RPBE//rev-vdW-DF2 gives CH2C(O)CHCO(ads) → CH2C(CH)O(ads) + CO(ads) on Ru(0001) (remark: not checked against measurements) a reaction energy with each species adsorbed separately of -0.34 eV. optB88-vdW//r2SCAN+rVV10 gives the reaction [C6H6N]* + HfI4 → I* + [C6H6N]HfI3 at a full inhibitor layer of aniline (bound by aniline + OH* → C6H6N* + H2O; 4.2 per nm²), less one molecule per cell, on non-crystalline HfO2 with 6.7 surface OH groups per square nanometer (1.19 nm² cell) (remark: not checked against measurements; one patch of a glass that a learned potential made) a ΔE, separated reactants → separated products of 0.23 eV. r2SCAN+rVV10//rev-vdW-DF2 predicts that C2H2* → 2 CH* on Ni(111) (remark: not checked against measurements) has a reaction energy with each species adsorbed separately of 0.52 eV. optB88-vdW//rev-vdW-DF2 predicts that the reaction SiHF3* → SiF3* + H* on Si-terminated CoSi2(111) (remark: not checked against measurements) has a reaction energy with each species adsorbed separately of -0.84 eV. r2SCAN+rVV10//rev-vdW-DF2 gives cyclo[C(C)CCHCHCH](ads) → CCHCHCHCC(ads) on Rh(211) (remark: not checked against measurements; the slab's lower magnetic state isn't used) a reaction energy with each species adsorbed separately of -0.43 eV. optB88-vdW//rev-vdW-DF2 gives the dissociation of adsorbed C2H5 into adsorbed CH3CH and H on Cu(111) (remark: not checked against measurements) a reaction energy with each species adsorbed separately of 0.72 eV. HSE06-D3(BJ)//r2SCAN+rVV10 predicts that the reaction C (second layer) + Si (top layer) → C (top layer) + Si (second layer) (direct exchange between the top two layers; the two bonded atoms swap places directly, with no adatom or vacancy to help) on H-covered Si(001)-2×1, strained by +3.0% in its plane (2.51 nm² cell) (remark: not checked against measurements) has an energy of the products relative to the reactants of -0.72 eV. rev-vdW-DF2//r2SCAN+rVV10 gives the reaction MoO2Cl2 → MoO2Cl2* (between the inhibitors) at a full inhibitor layer of butylphosphonic acid (bound by BuPO3H2 → PC4H10O3* + ½ H2; 5.4 per nm²), less one molecule per cell, on clean W(110) (1.48 nm² cell) (remark: not checked against measurements; the inhibitors move aside, over an unknown barrier; the reference layer relaxed to a lower form) an E(adsorbed products) − E(separated reactants) of -2.67 eV. rev-vdW-DF2 gives the reaction MoOCl4* → MoOCl3* + Cl* on Si-terminated hexagonal MoSi2(10-11) (remark: this method puts whole depositions too far uphill) a reaction energy with each species adsorbed separately of -0.84 eV. r2SCAN+rVV10//rev-vdW-DF2 gives HCO* decomposition to CH* + O* over Mo/N-terminated β-Mo2N(001) (remark: not checked against measurements) a reaction energy with each species adsorbed separately of -0.98 eV. rev-vdW-DF2 gives the reaction MoO(OH)Cl2* + H* → MoOCl2* + H2O* on Mo(111) (remark: this method puts whole depositions too far uphill) a reaction energy with each species adsorbed separately of 0.98 eV. optB88-vdW//rev-vdW-DF2 gives splitting of Al(CH2CHCH2)Cl* into AlCl* + CH2CHCH2* on the mixed aluminum/rhodium-terminated RhAl(110) surface (remark: this method puts whole depositions too far uphill) a reaction energy with each species adsorbed separately of -0.27 eV.